formula & space group & functional & ΔH$_{mix}$ relative to TiCl$_2$ (R3m) and TiBr$_2$ (R3m) [meV atom⁻¹] \\
\hline
monoclinic TiBrCl & Cm & r2SCAN+D3(BJ) & 7.074 \\